DFT results

DFT-HSE06 predicts that hydrogen interstitial near the interface between orthorhombic Hf0.5Zr0.5O2(100) and amorphous SiO2 (4.1 Å into the orthorhombic Hf0.5Zr0.5O2 from interface 1, bonded to 1 O at charge +1, bonded to 1 Hf + 1 Zr at charge -1) (remark: one site in one model; shallow levels aren't counted) has a stable charge with the Fermi level at the VBM of orthorhombic Hf0.5Zr0.5O2 of 1 e and a stable charge with the Fermi level at the CBM of orthorhombic Hf0.5Zr0.5O2 of -1 e.